AM05+SOC gives tetragonal Ru4NiAu (P4/mmm) (remark: doubtful) a magnetic moment of 0.06 μB/atom.